First-principles data

Compound & Space group & System & Functional & Remark & Result & measured \\
\hline
Sc4CdCu2Zn & R-3m & +0.75% biaxial strain in the (0001) plane & PET-OMat-S (machine-learned potential) & - & average volume per atom 19.1 Å³/atom & - \\
Na$_2$AuGaF$_6$ & C2/m & -1% (100) biaxial strain & DFT-HSE06 & - & calculated VBM–CBM gap 4.49 eV & - \\
BaFeS$_2$O$_8$ & P-3m1 & under uniaxial strain of -1.5% in the [0001] direction & PET-OMat-S (machine-learned potential) & - & average volume per atom 15.0 Å³/atom & - \\
Li$_2$AgTaSeS$_3$ & P1 & - & DFT-PBEsol & - & average volume per atom 25.5 Å³/atom & - \\
Ti$_3$Cu$_4$ & I4/mmm & -2.4% [001] uniaxial strain, lateral dimensions fixed & DFT-r2SCAN & - & magnetization M 0.07 μB/atom & - \\
C8H10N2 & P21/c & at 4 GPa & TASK & - & calculated VBM–CBM gap 6.68 eV & - \\
InAl$_3$SbAs$_3$ & P3m1 & +1% (0001) biaxial strain & DFT-r2SCAN & - & conduction-band effective mass 0.12 m_0 & - \\
sphalerite-type CdSe & - & under uniaxial strain of +1.5% in the [111] direction & DD-RSH-CAM & - & calculated min. direct gap 1.516 eV & unstrained CdSe (zincblende, F-43m): band gap 1.7 eV (300 K) \\
HfZr$_3$Mo$_2$Si$_4$ & Immm & - & PBEsol+DMFT & - & long-time d-shell moment in the paramagnet (maximum over sites) 0.050 Bohr magnetons; highest instantaneous on-site magnetic moment of the d electrons 1.740 Bohr magnetons; quasiparticle mass enhancement 1.064 & - \\
Mn16PbGe & C2/m & - & DFT-PBEsol & - & Debye temperature from elastic constants 500.4 K & - \\
Li$_2$SnTe$_3$ & Cm & Cm-ordered & DFT-PBEsol & - & formation energy -0.46 eV per atom & - \\
Sn$_2$SeTe & - & 2D sheet, +2.4% in-plane biaxial strain & DFT-HSE06 & - & calculated VBM–CBM gap 1.12 eV & - \\
β-cristobalite SiO$_2$ & I-42d & -2.4% (100) biaxial strain & SCAN+rVV10 & - & conduction-band effective mass 0.53 m_0 & SiO2 (amorphous): electron mass 0.5 m_e (film, tunnelling effective mass, thermally grown thin oxide, Fowler-Nordheim tunnelling) \\
Hf$_5$Ga$_6$ & Cmmm & - & PET-MAD-S 1.6 (machine-learned potential) & - & formation energy -0.53 eV per atom & - \\
PbHg$_3$STe$_3$ & Pmm2 & - & DFT-PBEsol & - & frequency of the lowest Γ-point optical mode (negative values denote imaginary frequencies) 12.30 cm⁻¹ & - \\
Mn$_2$N & Pnnm & +2% biaxial (001) strain at constant perpendicular cell length & MS0 & - & average DOS within approximately ±0.2 eV of the Fermi level 0.420 states/eV per atom; spin polarization near the Fermi level 10.77 %; maximum local spin moment 2.546 Bohr magnetons; strain-induced change in total energy 8.577 meV atom⁻¹; average in-plane stress (tensile positive) 9.447 GPa & unstrained Mn2N (ξ-Fe2N type, Pbcn): ordered moment 1.4 μB (for Mn, 230 K, neutron diffraction) \\
CsK2MnS4 & I-42m & - & DFT-HSE06 & - & maximum local spin moment 2.495 Bohr magnetons & - \\
AsOF & Cc & - & DD-RSH-CAM & - & calculated min. direct gap 7.783 eV & - \\
Pd$_5$GeP & P4/mmm & - & DFT-r2SCAN & - & mass density 10.10 g/cm3; nearest-neighbor distance averaged over all atoms 2.512 angstrom; a-axis length 3.900 angstrom; lattice parameter c 6.872 angstrom; average nearest-neighbor distance at the 12-coordinate Ge site 2.788 angstrom & - \\
Cr$_3$PtN & P-4m2 & - & HSE12 & - & calculated VBM–CBM gap 0.00 eV & - \\
C$_{12}$H$_{11}$Cl$_3$CoN$_6$ & P-1 & under 2 GPa pressure & r2SCAN+D3(BJ) & without LO-TO splitting & highest Γ-point phonon frequency 3363 cm⁻¹ & - \\
NiSc & Pm-3m & - & DFT (LDA) & - & average DOS within approximately ±0.2 eV of the Fermi level 0.622 states/eV per atom; mean carrier speed at the Fermi energy 6.269 10⁵ m/s & - \\
Ti6CoNi & P-6m2 & - & DFT-PBEsol & - & average volume per atom 15.0 Å³/atom & - \\
C$_{11}$H$_6$ClO$_3$P & P-1 & - & r2SCAN+D3(BJ) & doubtful: two programs disagree under rVV10 & a-axis length 6.950 angstrom & - \\